Simulation summary

Q: What does r²SCAN with HSE06 band edges give for N incorporated on the S sublattice (N(S)) in monoclinic KSnPS₄ [P2₁/c] (on the 4e position, fractional coordinates 0.13, 0.08, 0.93)?
A: The number of singly occupied orbitals in the +1 charge state is 0.00, the number of singly occupied orbitals in the 0 charge state is 1 and the number of singly occupied orbitals in the -1 charge state is 0.00.

Task: estimate the r²SCAN with HSE06 band edges result for Mg on Ga's site in Ga5P3Se3 [Pmm2] (site 2g at 0 0.34 0.01) (remark: further charges may be stable).
Answer: number of singly occupied orbitals in the 0 charge state 1 and number of singly occupied orbitals in the -1 charge state 0.00